Calculated properties

According to PET-MAD-S 1.6 (machine-learned potential), Nb incorporated on the Ti sublattice (Nb<sub>Ti</sub>) (site 2 of 2) in CHfN<sub>2</sub>Ti<sub>2</sub> (space group Imm2, no. 44) (substituted fraction x = 1/10) has a substitution energy of 1.27 eV.